Crystal; System; Method; Remark; Correlation energy U [eV]
single N-for-O substitution in a low-density model of amorphous InGaZnO₄ at 5.53 g/cm³; fourfold O site in the pristine host, with Ga at 1.83 Å, Zn at 1.98 and 2.49 Å, and In at 2.16 Å; HSE06; "a learned potential made the glass; not checked against measurements, and a related check on crystals missed; a single hole may be bound too weakly; one site in one model"; 0.74